SrRuRhSi₂ (I4̄m2), (100)-oriented surface, 4.2-Å-thick slab
functional: GGA-PBEsol
DOS within ~0.2 eV of EF: 0.778 states/eV per atom

Pt₆Ir₄AlCo (Amm2)
functional: MACE-MPA-0 (machine-learned potential)
remark: not the ground state
enthalpy of formation: -0.11 eV/atom

Pu₂TaRh₉ (P3̄m1)
functional: DFT-LDA
mean atomic volume: 14.6 A^3/atom

Cs₂TlAs (P2₁/m), (010)-oriented surface, 7.5-Å-thick slab
functional: PET-OMat-S (machine-learned potential)
γ_surf: 0.16 J/m2

Y4Zn3Al (R-3m), (10-10) surface, 7.2 Å film
functional: PET-MAD-S 1.6 (machine-learned potential)
γ_surf: 1.28 J/m2

Ca2Tl2S2BrCl (Pm)
functional: RPA@r2SCAN
alloy formation enthalpy from the R3m parent compounds CaTlSCl and CaTlSBr: 2.511 meV per atom

Ti₃TaC (C2/m), O dopant on a C site (O_C), 1-in-6 replacement
functional: r2SCAN+rVV10
substitutional energy: -4.01 eV

LaLu2AlO6 (Pmn21)
functional: HISS
electron effective mass: 0.45 m_0